{"formula": "YAlS3", "sg": "C2/c", "xc": "r²SCAN+rVV10", "energy of formation [eV per atom]": -1.8}
{"formula": "monoclinic Cs2Ga2O7B2", "sg": "P2_1/c", "xc": "r²SCAN", "energy of formation [eV per atom]": -2.3}
{"formula": "BaPd3Cu2", "sg": "P6/mmm", "xc": "r²SCAN", "energy of formation [eV per atom]": -0.4}
{"formula": "tetragonal Co3ZrMgCaNaSi3", "sg": "P4/nmm", "xc": "r²SCAN", "energy of formation [eV per atom]": -0.5}
{"formula": "orthorhombic Ni2TaTe2", "sg": "Pnma", "xc": "r²SCAN", "energy of formation [eV per atom]": -0.4}
{"formula": "triclinic Ta48Ge15Sb", "sg": "P1", "xc": "GGA-PBEsol", "energy of formation [eV per atom]": -0.3}
{"formula": "orthorhombic NiMn", "sg": "Pnma", "xc": "r²SCAN", "energy of formation [eV per atom]": -0.2}
{"formula": "InAl4N5", "sg": "Pna21", "xc": "HSE", "energy of formation [eV per atom]": -1.2}
{"formula": "rhombohedral InBe7Zn7CuS16", "sg": "R3m", "xc": "r²SCAN", "energy of formation [eV per atom]": -1.0}
{"formula": "monoclinic Al17Zn6LiTe32", "sg": "P2", "xc": "HSE", "energy of formation [eV per atom]": -0.6}
{"formula": "MoIr5Pt3", "sg": "R-3m", "xc": "GGA-PBEsol", "energy of formation [eV per atom]": -0.1}
{"formula": "Sc15Zr21B4C36", "sg": "P4mm", "xc": "r²SCAN", "energy of formation [eV per atom]": -0.8}